LaH2(110)/BiTi8O7(010) stack
functional: r2SCAN+rVV10
work of interfacial separation: 1.20 J/m2
shortest interatomic distance across the interface: 1.94 Å
contact potential difference V_CPD: -1.37 eV

Fm-3m PrH2(111) on Fm-3m AcH2(110)
functional: r2SCAN+rVV10
work of interfacial separation: 0.78 J/m2
shortest interatomic distance across the interface: 2.47 Å
contact potential difference V_CPD: 1.08 eV

Sb(0001)/CaZrO3(001) (orthorhombic perovskite structure)
functional: r2SCAN+rVV10
remark: this method failed a lab check: a work of adhesion's change between two substrates
work of separation (WoS): 0.34 J/m2
adhesion work (no more than twice the surface energy of the metal): 0.34 J/m2
equilibrium contact angle: 82 degrees

K(110)/Mo-terminated MoB2(0001) (rhombohedral MoB2 structure)
functional: r2SCAN+rVV10
work of separation (WoS): 1.06 J/m2
adhesion work (no more than twice the surface energy of the metal): 0.26 J/m2
equilibrium contact angle: 0 degrees
interfacial distance: 3.16 Å

TaC(100)/BaMg2P2(0001) stack
functional: r2SCAN+rVV10
remark: this method failed a lab check: work of separation
work of interfacial separation: 0.95 J/m2

Pm-3m ZrRh3(110) on P42/mnm Ti2N(111)
functional: r2SCAN+rVV10
work of interfacial separation: 5.07 J/m2
shortest interatomic distance across the interface: 2.08 Å
contact potential difference V_CPD: 0.07 eV

Si3Ge(112) [diamond structure (110)]/Sr2NBr(10-14) stack
functional: r2SCAN+rVV10
work of interfacial separation: 1.62 J/m2
shortest interatomic distance across the interface: 1.66 Å
interface dipole Δ: 2.31 eV

Sb2S3(100)/GaSe(0001) (P63/mmc) stack
functional: r2SCAN+rVV10
work of interfacial separation: 0.22 J/m2
shortest interatomic distance across the interface: 3.40 Å
interface dipole Δ: 0.03 eV

P6/mmm AlB2(0001) on P3121 AlAsO4(0001)
functional: r2SCAN+rVV10
remark: this method failed a lab check: work of separation
work of interfacial separation: 1.13 J/m2

NiAl(110)/N-terminated Ta2N(−12−11) (ε-Fe2N structure)
functional: r2SCAN+rVV10
work of separation (WoS): 3.11 J/m2
adhesion work (no more than twice the surface energy of the metal): 3.11 J/m2
equilibrium contact angle: 56 degrees
interfacial distance: 1.31 Å

LaOF(100)/Ba3As14(010) stack
functional: r2SCAN+rVV10
work of interfacial separation: 0.57 J/m2
shortest interatomic distance across the interface: 2.45 Å
interface dipole Δ: -1.91 eV

Ta2O5(100)/rhombohedral LaAlO3(0001) stack
functional: r2SCAN+rVV10
work of interfacial separation: 1.51 J/m2
shortest interatomic distance across the interface: 2.08 Å
interface dipole Δ: 2.83 eV